Calculated properties

| Crystal | Symmetry | Case | Method | Remark | Result |
|---|---|---|---|---|---|
| MeOH adsorbed on bare α-Al2O3(0001) | - | non-dissociative adsorption, θ = 0.73 nm⁻² | r2SCAN+rVV10 | - | energy cost of deforming the surface to its adsorbed geometry 0.26 eV; adsorbate distortion energy 0.04 eV; E_int between the deformed adsorbate and surface -1.92 eV; nonlocal dispersion contribution to the adsorption energy -0.17 eV; adsorption ΔZPE 0.08 eV; highest harmonic vibrational frequency of the adsorbate 3697 1/cm |
| pristine tungsten (110) substrate | - | In atom (in CH3In; bonded to C, and to 4 W of the surface) of reacted InMe3 (split into CH3In (on W) and 2 × CH3 (on W)), areal coverage of 0.88 per square nanometer | PBEsol ΔSCF on r2SCAN+rVV10 geometries | not checked against measurements; other products may be lower | core-level In 3d5/2 binding-energy shift (relative to In bonded to 3 C in gaseous InMe3, after adding the adsorbate-free surface's work function) -2.05 eV |
| scandium-doped wurtzite GaN (8.33% of cation sites) | - | (0001) film biaxially strained by -3%, one Ga44Sc4N48 SQS, P reversal in 48 f.u., lowest path found, path unconstrained | HSE06 on r2SCAN+rVV10 geometries | not checked against measurements | energy barrier for polarization reversal 111.6 meV per formula unit |
| GaN (wurtzite), Zn content 4.17% and Si content 4.17% of cation sites | - | zero external stress, single Ga44Zn2Si2N48 SQS cell, concerted ferroelectric switching via layered hexagonal geometry | LDA | the same calculation in r2SCAN+rVV10 missed its lab check; real films switch at far lower fields | intrinsic E_c from the steepest slope of the path (forward) 41.8 MV/cm; intrinsic coercive field from the maximum slope of the switching path, backward 42.2 MV/cm |
| the reaction Rh(C2H4)(PF3)2* → Rh(PF3)2* + C2H4* on Rh(111) | - | - | rev-vdW-DF2 | this method puts whole depositions too far uphill | ΔE_r (each adsorbed species calculated separately) -0.01 eV |
| gadolinium-doped ZrO2, monoclinic P21/c polymorph, 6.25% cation-site substitution, 1.56% of O sites vacant as compensation | - | epitaxial constraint: polar phase (111), biaxial strain +1%, orientation of lowest energy for this phase, 1 SQS, Zr30Gd2O63 | r2SCAN+rVV10 | not checked against measurements | ΔE vs. polar Pca21 film 35.5 meV per formula unit |
| the reaction Ta(NH3)Br* → Ta(NH2)Br* + H* on N-terminated ε-TaN(10-11) | - | - | r2SCAN+rVV10//rev-vdW-DF2 | this method puts whole depositions too far uphill | ΔE_r (each adsorbed species calculated separately) -1.63 eV |
| (0001) surface of β-Si3N4 bearing 6.0 NH2 and 6.0 NH per square nanometer | - | band of the bend of NH bonded to two Si (the 2nd highest in wavenumber of 4 such; one mode per cell) at the reacting site after the step N-H* + Si(nPr)Cl3 → N-Si(nPr)Cl2* + HCl, 1.5 nm² supercell | rev-vdW-DF2 | such values missed their lab check in r2SCAN+rVV10; the product may have lower forms | band position (harmonic approximation) 1194 1/cm |
| monoclinic hafnium oxide | - | interstitial F (F_{i}) | DD-RSH-CAM | the guest may have taken a host atom's site | nearest-neighbour F–Hf distance, charge state +1 2.15 Å |
| gas-phase dissociative ionization e⁻ + Ta(OEt) → Ta⁺ + OEt + 2 e⁻ | - | - | r2SCAN-D4//ωB97X-D3(BJ) | not checked against measurements; an atom's spin-orbit lowering may be too small; a structure keeps a stray imaginary mode | thermochemical onset at 0 K 11.54 eV |
| amorphous In-Ga-Zn-O (In:Ga:Zn = 4:1:1) | - | Ga atom (bonded to 4 O; 1.64 Å from the defect) at an O vacancy (charge +2; the missing O was bonded to 3 In and 1 Ga; nearest metals Ga at 1.6 Å, In at 2.1 Å, In at 2.5 Å, In at 2.8 Å and In at 3.3 Å) | r²SCAN | such values missed their lab check; a learned potential made the glass | C_Q(⁷¹Ga) 27.8 MHz; quadrupole asymmetry parameter η 0.69 |
| gaseous Zr(NH2)3(NMe2) | - | name: triamido(dimethylamido)zirconium | B2GP-PLYP-D3(BJ)//ωB97X-D3(BJ) | not checked against measurements; more diffuse functions might bind the anion more; the ion is at best metastable | adiabatic electron affinity -0.55 eV; vertical photodetachment energy of the anion 0.13 eV |
| unsaturated As bond with As, Ga and In back-bonds, one each, near the interface of Al2O3 on As-terminated In0.5Ga0.5As(001) | - | 1.4 Å into the In0.5Ga0.5As from interface 2, the lower As-terminated (001) face of In0.5Ga0.5As against Al2O3, total charge 0, reaction: As• + H2 → As-H + H | HSE06 | one path at one site in one model; the dangling bond's spin starts on another atom; the released atom ends up bonded, not free; the end is hardly a minimum; not checked against measurements | final-state energy relative to the isolated neutral dangling bond and gas-phase H2 0.46 eV |
| glassy Si4O5N2 | - | reaction Si-N + H2O → Si-OH + H-N of one molecule with one Si-N bond, at one 1.76 Å bond picked as typical, with the attacked Si bonded to 3 O and 1 N, and the leaving N to 3 Si at angles of 111° and 119° to the bond, at the transition state | r2SCAN+rVV10 | a learned potential made the glass; the highest of 2 saddles | Bader atomic charge Q of the attacked silicon centre 3.20 e; atoms-in-molecules (AIM) net charge of the leaving nitrogen -2.14 e; Bader charge of the oxygen from the molecule -1.34 e; AIM charge on the hydrogen atom being transferred 0.55 e |
| surface reaction cyclo[C(C(C)(CH3))CHCHC(CO)CHCH](a) → cyclo[C(C(C)(CH3))CHCHC(C)CHCH](a) + O(a) on the Ru(10-11) facet | - | - | rev-vdW-DF2 | - | length of the breaking C-O bond in the transition state 2.10 Å; magnitude of the imaginary vibrational wavenumber at the saddle point, slab kept rigid 339 1/cm; Bader charge on the adsorbate in the transition state (net) -1.80 e; zero-point energy correction to the forward activation energy -0.06 eV |
| gaseous AsH(NH2)⁺ | - | singlet, cation of: amidohydridoarsenic | ωB97X-D3(BJ) | - | E_ZPE 0.948 eV; smallest harmonic wavenumber 749 1/cm; highest harmonic frequency 3636 1/cm |
| α-quartz SiO2 | P3221 | N on O's site, net spin 1 μB at charge 0 and 0 μB at charge -1 | HSE06 | such barriers missed their lab check, and real ones can be far lower | classical activation energy for electron capture at charge 0, from the CC diagram 1.38 eV; activation barrier for capture of an electron at charge 0, Marcus model 1.43 eV; Marcus hole-capture barrier, q = -1 1.10 eV |
| the gas-phase reaction Al(iBu)Cl2 → AlCl2 + iBu | - | - | PBE0-D3(BJ) | not checked against measurements | BDE at 298 K 319.3 kJ/mol; reaction entropy ΔS_r (298 K, 1 bar) 180 J/(mol K) |
| clean C54 TiSi2(001) surface | - | surface Si atom (bonded to 2 Si and 4 Ti, and to As of the adsorbate; 0.1 Å above the adsorbate-free surface's top heavy atom) beside reacted AsH3 (split into AsH2 (on Si and Ti) and H (on Si and Ti)), areal coverage of 0.64 per square nanometer | RPBE ΔSCF on r2SCAN+rVV10 geometries | its lab check passed, but had no case like this; the thin slab distorts; the surface is metastable, as it has a lower form; other products may be lower | binding energy E_b of the silicon 2p3/2 level with respect to the Fermi energy after calibration to one experimental line 99.49 eV; Si 2p3/2 relative binding energy (substrate line set to zero) 0.41 eV |
| SiF2 on clean NiSi(010) (Pnma setting, b the shortest axis) | - | non-dissociative adsorption, θ = 0.89 nm⁻² | r2SCAN+rVV10 | the thin slab distorts; the surface is metastable, as it has a lower form; at best metastable, as a reacted form is lower in r2SCAN+rVV10 | min d(Si–Si) (adsorbate–substrate) 2.36 Å; largest Si-F bond length change, adsorbed minus free molecule -0.005 Å |
| GaAs | F-43m | interstitial Zn at the As core of the 30° Shockley partial, Burgers vector 1/6⟨112⟩, line along ⟨110⟩, glide plane (111), core structure: glide set, with its core atoms paired along the line, one defect per 16.0 Å of line | HSE06 on r2SCAN geometries | not checked against measurements | most stable charge state at the dislocation core with the Fermi level at mid-gap 0.00 e; ground-state charge of the defect in bulk material away from the dislocation, E_F at the middle of the band gap 2 e; Fermi level above the bulk VBM at which the defect in the bulk changes between charge states +2 and 0 0.78 eV |
| C interstitial at SiO2/4H-SiC interfaces on the two polar faces | - | 6.1 Å into the 4H-SiC from interface 2, the C face, (000-1), of 4H-SiC against SiO2, bonded to 1 C + 2 Si at charge +2, bonded to 4 Si at charge -2 | HISS | one site in one model; the same calculation in HSE06 missed its lab check | defect level (+1/0) above E_V of 4H-SiC 1.70 eV |
| gaseous Ge(NHMe)(NEtMe) | - | name: (ethylmethylamido)(methylamido)germanium | PBE0-D3(BJ)//ωB97X-D3(BJ) | not checked against measurements; the ion is at best metastable | adiabatic electron affinity -0.11 eV; vertical photodetachment energy of the anion 0.41 eV |
| rhombohedral aluminum fluoride | - | Zn on the Al site (Zn_{Al}) | r2SCAN with HSE06 band edges + a polaron self-interaction correction | the host's gap may be too narrow; this method missed its lab check | transition level ε(0/−) measured from the VBM 4.13 eV; transition level ε(0/−) measured down from the CBM 6.38 eV |
| SiF4 adsorbate on a clean NiAl(110) substrate | - | non-dissociative adsorption, θ = 1.08 nm⁻² | rev-vdW-DF2 | partly dissociated, with a bond stretched by over 18% | length of the shortest adsorbate-to-surface Si-Ni bond 2.22 Å |
| amorphous In-Ga-Zn-O (In:Ga:Zn = 3:1:2) | - | In atom (neighbours O at 2.08, 2.09, 2.09, 2.19 and 2.26 Å; nearest metal In at 3.14 Å; 4.9 Å from the defect) at an O vacancy (charge +1; the missing O was bonded to 2 In and 1 Ga; nearest metals Ga at 1.7 Å, In at 2.1 Å, In at 2.4 Å, Ga at 3.4 Å and Zn at 3.5 Å) | LAK on r2SCAN geometries | not checked against measurements; a learned potential made the glass; the isotropic part lacks core polarization; this form is never the stable one in HSE06 | ¹¹⁵In hyperfine tensor average (A_xx + A_yy + A_zz)/3 118 MHz; principal value of A(¹¹⁵In) with the smallest magnitude 114 MHz; principal value of A(¹¹⁵In) with the second-largest magnitude 114 MHz; ¹¹⁵In HFCC (largest-magnitude principal component) 128 MHz |
| non-crystalline InGaZnO4 | - | O atom (neighbours Ga at 1.81 Å (which has 4 O), Ga at 1.81 Å (4 O), In at 2.46 Å (5 O); 2.62 Å from the defect) at interstitial H (charge -1; as H on metal; nearest metals In at 1.9 Å, In at 2.0 Å, Ga at 3.2 Å, Ga at 3.3 Å and Ga at 3.4 Å) | HSE06 on r2SCAN geometries | such values missed their lab check; a learned potential made the glass; usually not the lowest form at this charge; includes a lasting rearrangement of the glass | ¹⁷O quadrupole coupling C_Q (eQV_zz/h) 5.40 MHz; quadrupole asymmetry parameter η 0.09 |
| gas-phase dissociative ionization e⁻ + Ta(O)Me3 → Ta(O)Me2⁺ + CH3 + 2 e⁻ | - | - | CCSD(T)//ωB97X-D3(BJ) | not checked against measurements | thermochemical onset at 0 K 10.75 eV |
| gaseous Al(N(CH3)2)(CH3)2 | - | - | PBE0-D3(BJ) | - | electric dipole moment 0.16 D; orbital energy of the HOMO, ε_HOMO -6.14 eV; calculated HOMO-LUMO gap 5.76 eV; E_ZPE 402.3 kJ/mol; S_m° (T = 298 K) 404 J/(mol K) |
| yttrium-doped wurtzite Al0.83Sc0.17N (4.17% of cation sites) | - | σ = 0, single SQS configuration, Al38Sc8Y2N48 | r2SCAN+rVV10 | - | ρ 3.447 g cm⁻³; effective polar-mode frequency perpendicular to the c-axis 624 1/cm; effective polar optical phonon frequency parallel to the c axis 536 1/cm |
| Al3N4Y | Cm | interstitial Ni (Ni_{i}), ordered structure, atoms exchanged with the bulk elements | HSE06 | a lower state may be missing; a hybrid suits this metal reservoir poorly; not checked against measurements | defect formation energy E^f for a mid-gap Fermi level 1.07 eV; defect charge state q (E_F at midgap) 1 e; formation energy at the VBM for charge state +2 -1.81 eV; formation energy at the VBM for charge state +1 -0.80 eV; formation energy at the VBM for charge state 0 1.46 eV |
| gaseous Fe(CO)4(CNMe) | - | name: tetracarbonyl(methyl isocyanide)iron | PBE0-D3(BJ)//ωB97X-D3(BJ) | not checked against measurements | anion vertical detachment energy (anion consists of loosely bound fragments) 3.26 eV |